{"formula": "FeTi2O5", "sg": "Cmcm", "xc": "HISS", "calculated occupied-unoccupied gap [eV]": 3.058, "maximum local spin moment [Bohr magnetons]": 3.557}
{"formula": "tetragonal CaMgRb₂Sb₂", "sg": "P4̄m2", "xc": "WC", "calculated widest DOS gap near the Fermi level E_F [eV]": 1.063, "calculated occupied-unoccupied gap [eV]": 1.063}